First-principles data

r²SCAN run on EuMgCdTl (F-43m) finished: Tl 6s PDOS per atom integrated over occupied states = 1.4, DOS-weighted average of E − E_F over occupied Tl 6s states = -6.88 eV, Tl 6p PDOS per atom integrated over occupied states = 2.7, DOS-weighted average of E − E_F over occupied Tl 6p states = -2.01 eV
r²SCAN run on orthorhombic ordered LaZr₀.₅Ti₀.₅Ir (Ibam, No. 72) finished: Ti 3d PDOS per atom integrated over occupied states = 2.8, DOS-weighted average of E − E_F over occupied Ti 3d states = -2.12 eV, Ir 5d PDOS per atom integrated over occupied states = 8.0, DOS-weighted average of E − E_F over occupied Ir 5d states = -2.99 eV
r²SCAN run on orthorhombic Fe₃Ni₂Rh (Cmmm, No. 65) finished: plasma energy ħω_p = 5.57 eV, Fermi velocity v_F (rms) = 4.06 ×10⁵ m/s, ρλ = 7.91 ×10⁻¹⁶ Ω m², lowest free-carrier plasma energy = 4.80 eV, max. plasma freq. = 6.01 eV, ρλ product along the best axis = 6.61 ×10⁻¹⁶ Ω m²
r²SCAN run on hexagonal LaZr₅ (P-6m2, No. 187) finished: average volume per atom = 25 A^3/atom